First-principles data

barium chloride BaCl2 in I4_1/amd by r2SCAN+rVV10 -> density ρ 2.60 g/cm^3, E_hull (compound itself excluded from the hull) 188 meV atom⁻¹, crystal binding energy relative to isolated atoms 4.46 eV atom⁻¹ [measured: BaCl2 (Pnma): density = 3.85 g/cm³, cohesive energy = 1282 kJ/mol (298 K, enthalpy of atomisation at 298.15 K)]
magnesium iron vanadium oxide MgFeVO4 in Imma by r2SCAN+U -> density ρ 4.41 g/cm^3, E_hull (compound itself excluded from the hull) -3 meV atom⁻¹
copper iron scandium oxide CuFeSc2O6 in Amm2 by r2SCAN+U -> density ρ 4.59 g/cm^3, E_hull (compound itself excluded from the hull) 86 meV atom⁻¹
LaRuSiO5 in C2/c by r²SCAN -> density ρ 5.89 g/cm^3, E_hull (compound itself excluded from the hull) 98 meV atom⁻¹, crystal binding energy relative to isolated atoms 6.28 eV atom⁻¹
Ba3Sc2P4 in Pnna by r²SCAN -> density ρ 3.63 g/cm^3, E_hull (compound itself excluded from the hull) 50 meV atom⁻¹, crystal binding energy relative to isolated atoms 4.48 eV atom⁻¹
FeCoPd4Be6 intermetallic in P4/mmm by r²SCAN -> density ρ 7.90 g/cm^3, E_hull (compound itself excluded from the hull) 60 meV atom⁻¹, crystal binding energy relative to isolated atoms 4.46 eV atom⁻¹, DOS(E_F) 0.24 per eV per atom
copper molybdenum telluride Cu2Mo2Te5 in P2_1/c by r2SCAN+rVV10 -> density ρ 7.72 g/cm^3, E_hull (compound itself excluded from the hull) 34 meV atom⁻¹, crystal binding energy relative to isolated atoms 3.83 eV atom⁻¹, DOS(E_F) 0.41 per eV per atom
LaGaAl intermetallic in P-6m2 by r²SCAN -> density ρ 5.29 g/cm^3, E_hull (compound itself excluded from the hull) -8 meV atom⁻¹, crystal binding energy relative to isolated atoms 4.15 eV atom⁻¹, DOS(E_F) 0.50 per eV per atom
LaB3O6 in C2/c by r2SCAN+rVV10 -> density ρ 4.25 g/cm^3, crystal binding energy relative to isolated atoms 7.04 eV atom⁻¹ [measured: density = 4.219 g/cm³ (single crystal, calculated from X-ray cell)]
barium zinc tin selenide BaZnSnSe4 in Pnnm by r²SCAN -> density ρ 4.93 g/cm^3, E_hull (compound itself excluded from the hull) -12 meV atom⁻¹, crystal binding energy relative to isolated atoms 3.56 eV atom⁻¹ [measured: BaZnSnSe4 (orthorhombic): density = 5.081 g/cm³ (calculated from X-ray cell)]
Y5C3P in C2/m by r²SCAN -> density ρ 4.72 g/cm^3, E_hull (compound itself excluded from the hull) 38 meV atom⁻¹, crystal binding energy relative to isolated atoms 5.92 eV atom⁻¹, DOS(E_F) 0.30 per eV per atom
Ir(NO2)3 in R-3 by r²SCAN -> density ρ 4.80 g/cm^3, E_hull (compound itself excluded from the hull) 74 meV atom⁻¹, crystal binding energy relative to isolated atoms 4.15 eV atom⁻¹
Hf2GeO2 in R-3m by r²SCAN -> density ρ 10.53 g/cm^3, E_hull (compound itself excluded from the hull) 174 meV atom⁻¹, crystal binding energy relative to isolated atoms 6.84 eV atom⁻¹, DOS(E_F) 0.11 per eV per atom
barium lead chromium oxide BaPbCr2O5 in P2_1 by r2SCAN+U -> density ρ 6.38 g/cm^3, E_hull (compound itself excluded from the hull) 95 meV atom⁻¹
Nb2RuTe6 in C2/m by r2SCAN+rVV10 -> density ρ 7.33 g/cm^3, crystal binding energy relative to isolated atoms 4.36 eV atom⁻¹, DOS(E_F) 0.196 per eV per atom
Ni2W2SiO10 in Cc by r2SCAN+U -> density ρ 6.85 g/cm^3
cobalt phosphide CoP2 in Pa-3 by r²SCAN -> density ρ 5.06 g/cm^3, E_hull (compound itself excluded from the hull) 253 meV atom⁻¹, crystal binding energy relative to isolated atoms 4.10 eV atom⁻¹, DOS(E_F) 0.96 per eV per atom [measured: CoP2 (monoclinic, P21/c): density = 5.08 g/cm³ (300 K)]
CuTiO2 in Pmma by r2SCAN+U -> density ρ 5.13 g/cm^3, E_hull (compound itself excluded from the hull) 48 meV atom⁻¹, DOS(E_F) 0.10 per eV per atom
yttrium gold sulfide YAu3S3 in Fddd by r2SCAN+rVV10 -> density ρ 8.22 g/cm^3, E_hull (compound itself excluded from the hull) 65 meV atom⁻¹, crystal binding energy relative to isolated atoms 4.41 eV atom⁻¹
Pt2TeSe4 in P2_1/m by r2SCAN+rVV10 -> density ρ 8.64 g/cm^3, E_hull (compound itself excluded from the hull) 15 meV atom⁻¹, crystal binding energy relative to isolated atoms 4.02 eV atom⁻¹, DOS(E_F) 0.07 per eV per atom
Te2S5 in P2/c by r2SCAN+rVV10 -> density ρ 3.48 g/cm^3, E_hull (compound itself excluded from the hull) 50 meV atom⁻¹, crystal binding energy relative to isolated atoms 2.86 eV atom⁻¹
Zr2Zn2Sn in Immm by r²SCAN -> density ρ 7.49 g/cm^3, E_hull (compound itself excluded from the hull) 130 meV atom⁻¹, crystal binding energy relative to isolated atoms 3.87 eV atom⁻¹, DOS(E_F) 0.54 per eV per atom
CaSc5Mn3 intermetallic in P2/m by r²SCAN -> density ρ 3.44 g/cm^3, E_hull (compound itself excluded from the hull) 158 meV atom⁻¹, crystal binding energy relative to isolated atoms 3.46 eV atom⁻¹, DOS(E_F) 1.05 per eV per atom
silver scandium oxide Ag3ScO3 in P2_1/m by r2SCAN+rVV10 -> density ρ 7.03 g/cm^3, E_hull (compound itself excluded from the hull) 47 meV atom⁻¹, crystal binding energy relative to isolated atoms 4.65 eV atom⁻¹